Ti₂ZnN MAX phase, (0001) biaxial strain, ε_∥ = +2%, ε_⊥ = 0 by r2SCAN -> electronic density of states near the Fermi level (within about 0.2 eV) 0.443 states/eV per atom, strain-induced change in total energy 12.31 meV/atom, mean in-plane normal stress in the tension-positive convention 7.411 GPa
PtAg₃ [#221], uniaxial [001] strain of +2% by r2SCAN -> electronic density of states near the Fermi level (within about 0.2 eV) 0.285 states/eV per atom, average v_F 9.943 10⁵ m/s, strain-induced change in total energy 1.642 meV/atom, uniaxial stress (+ tensile, − compressive) 1.526 GPa
Nb₂VMoC₄ [#160] by PBEsol -> electronic density of states near the Fermi level (within about 0.2 eV) 0.458 states/eV per atom, VRH shear modulus G 201.0 GPa, VRH Young's modulus 500.6 GPa, elastic modulus C11 583.4 GPa, elastic modulus C12 177.8 GPa, elastic modulus C13 220.1 GPa
Au2InSnSb2 [R3m] by LDA -> electronic density of states near the Fermi level (within about 0.2 eV) 0.446 states/eV per atom
BaSrGaGe [Amm2] by HSE12s -> electronic density of states near the Fermi level (within about 0.2 eV) 0.399 states/eV per atom, average v_F 3.509 10⁵ m/s
Hf₅Al [#65] by PBEsol -> electronic density of states near the Fermi level (within about 0.2 eV) 1.024 states/eV per atom, VRH shear modulus G 49.39 GPa, VRH Young's modulus 129.3 GPa, Poisson's ratio ν_H in the Hill approximation 0.309, longitudinal sound velocity v_l (polycrystalline) 3.781 km s⁻¹, v_t (polycrystal) 1.989 km s⁻¹
Au5Al [P4/mmm] by LAK -> electronic density of states near the Fermi level (within about 0.2 eV) 0.280 states/eV per atom
YZr₅Al₄ [#123] by LDA (remark: doubtful: the average over energy may be far from the value at the Fermi level itself, and can even change the other way) -> electronic density of states near the Fermi level (within about 0.2 eV) 0.915 states/eV per atom